Simulation summary

Compound	Case	Method	Remark	ΔE_elec of reaction [eV]	ΔG_rxn (200 °C, each gas at 1 bar) [eV]	ΔG_rxn (300 °C, each gas at 1 bar) [eV]	ΔG_rxn (400 °C, each gas at 1 bar) [eV]
reaction Ni(Me-amd)2(g) + 2 HCHO(g) → Ni(s) + 2 C2H2(g) + 4 HCN(g) + 2 CO(g) + 7 H2(g)	Me-amd: N,N'-dimethylacetamidinate	r²SCAN+rVV10//rev-vdW-DF2	this method missed its lab check, putting depositions too far uphill	13.39	3.59	1.93	0.27
the reaction Ni(s) + Zn(C2H5)2(g) → NiZn(s) + 3/2 C(s) + 5/2 CH4(g)	-	rev-vdW-DF2	this method missed its lab check, putting depositions too far uphill	-2.79	-3.54	-3.67	-3.81
ZrSi2 deposition via ZrI4(g) + 3 SiH3CH3(g) → ZrSi2(s) + SiI4(g) + 3 H2(g) + 3 CH4(g)	-	r²SCAN+rVV10//rev-vdW-DF2	this method missed its lab check, putting depositions too far uphill	-0.49	-1.66	-1.91	-2.16
overall deposition reaction Rh(CH2CHCH2)3(g) + 17/2 O3(g) → Rh(s) + 9 CO2(g) + 15/2 H2O(g)	-	RPBE//rev-vdW-DF2	this method missed its lab check, putting depositions too far uphill	-66.11	-70.31	-71.27	-72.21
reaction Cu(acac)2(g) + O3(g) → Cu(s) + Hacac(g) + CH3C(O)CHO(g) + CH2CO(g) + O2(g)	Hacac: acetylacetone (enol), acac: acetylacetonate	optB88-vdW//rev-vdW-DF2	this method missed its lab check, putting depositions too far uphill	-1.39	-3.25	-3.60	-3.94
reaction Ir(EtCp)(chd)(g) + 7 NH3(g) → Ir(s) + C6H6(g) + 7 HCN(g) + 25/2 H2(g)	chd: 1,3-cyclohexadiene	optB88-vdW//rev-vdW-DF2	this method missed its lab check, putting depositions too far uphill	13.76	2.81	1.13	-0.58
reaction Ru(hfac)2(CO)2(g) + 7/2 O2(g) → Ru(s) + 5 CF2O(g) + CO2(g) + 6 CO(g) + 2 HF(g)	hfac: hexafluoroacetylacetonate	optB88-vdW//rev-vdW-DF2	this method missed its lab check, putting depositions too far uphill	-7.81	-15.94	-17.50	-19.05
deposition of TiSi2(s) from TiCl4(g) and 8 SiH2I2(g), releasing 4 SiI4(g), 2 SiCl2(g) and 8 H2(g)	-	rev-vdW-DF2	this method missed its lab check, putting depositions too far uphill	2.34	-0.08	-0.52	-0.97
net deposition reaction HfBr4 (g) + 4⁄3 Si3H8 (g) -> HfSi2 (s) + 2 SiBr2 (g) + 16⁄3 H2 (g)	-	optB88-vdW//rev-vdW-DF2	this method missed its lab check, putting depositions too far uphill	3.20	0.29	-0.25	-0.80
reaction Ni2Al3(s) + Ni(EtCp)2(g) → 3 NiAl(s) + 19/2 C(s) + 9/2 CH4(g)	-	optB88-vdW//rev-vdW-DF2	this method missed its lab check, putting depositions too far uphill	-6.61	-8.73	-9.11	-9.48
the reaction MoOCl4(g) + 3 SiH3CH3(g) → MoSi2(s) + SiCl4(g) + CO(g) + 6 H2(g) + 2 CH3(g)	-	r²SCAN+rVV10//rev-vdW-DF2	this method missed its lab check, putting depositions too far uphill	2.51	-1.45	-2.13	-2.82
reaction 2 Ni(iPr-dad)2(g) + 3 Al(CH3CH(CH2)CH3)3(g) → Ni2Al3(s) + 9 CH3C(CH2)CH3(g) + 8 CH3CCH(g) + 8 HCN(g) + 33/2 H2(g)	iPr-dad: 1,4-diisopropyl-1,4-diazabutadiene	optB88-vdW//rev-vdW-DF2	this method missed its lab check, putting depositions too far uphill	35.56	3.69	-1.85	-7.42